Computed values

According to BEEF-vdW, the neutral point defect V_Ga in La-Rh-Ga compound LaRh3Ga2 (P6/mmm) (supercell size: 36 atoms, reference: pure elements) (remark: doubtful: it includes the strain energy of another functional's geometry) has a formation energy of 2.19 eV.